First-principles data

[PET-OMat-S (machine-learned potential)] ordered In0.5Ga0.5Se0.75S0.25 [Fmm2, orthorhombic]: cell volume per atom = 26.2 A^3/atom
[HSE] ordered Cd0.6Zn0.4S0.2Se0.8 [Cm, monoclinic], neutral Zn on the Cd site (Zn_Cd) (next to 4 Se), 30-atom supercell: calculated maximum gap around the Fermi energy = 1.705 eV, calculated HOMO-LUMO energy gap ΔEHL = 1.705 eV
[HISS] Mg3ScZr2 [C2/m, monoclinic]: near-Fermi-level density of states (DOS, window half-width ≈ 0.4 eV) = 0.708 states/eV per atom
[GGA-PBEsol] CdCoC2O6 [R-3, rhombohedral], neutral C on the Cd site (C_Cd), 40-atom supercell: calculated HOMO-LUMO energy gap ΔEHL = 0.271 eV
[HISS] Ta2PdAl3 [P63/mmc], (10-10) surface, 13.4 Å film: near-Fermi-level density of states (DOS, window half-width ≈ 0.2 eV) = 0.364 states/eV per atom
[HSE12] (100) LuScO3 surface [Pnma, orthorhombic], t_film = 5.6 Å: calculated bandgap energy = 4.66 eV
[HSE] Zn3S2Se [P3m1, trigonal], As-for-Se substitution (As_Se), 1/4 substitution: calculated HOMO-LUMO energy gap ΔEHL = 0.000 eV
[r²SCAN] Ir5Co9 [P3m1, trigonal]: near-Fermi-level density of states (DOS, window half-width ≈ 0.4 eV) = 0.879 states/eV per atom, spin polarization ratio near the Fermi energy = -32.18 %, maximum spin magnetic moment on a single atom = 2.059 Bohr magnetons
[GGA-PBEsol] ordered Cd0.25Mg0.5Zn0.25Te [Pmm2, orthorhombic]: hole effective mass mh* harmonically averaged over directions = 0.314 m_e, mixing enthalpy with respect to Pmm2 CdZn3Te4 and Pmm2 CdMg3Te4 = 8.360 meV atom⁻¹
[r²SCAN] 3R beta-CuCNS [R3m, rhombohedral], Sb-for-C substitution (Sb_C), 1/8 substitution: cell parameter a = 3.845 Å, c-axis lattice parameter = 16.45 Å, avg. dopant–NN distance = 1.902 Å, volume change per atom = 2.700 %
[r²SCAN] ordered Ta0.25Nb0.75P [Cm, monoclinic]: cell parameter a = 11.91 Å, b-axis lattice constant = 3.336 Å, c-axis lattice parameter = 13.34 Å
[SOGGA] Y5Ni2Te [Fmmm, orthorhombic]: near-Fermi-level density of states (DOS, window half-width ≈ 0.4 eV) = 1.007 states/eV per atom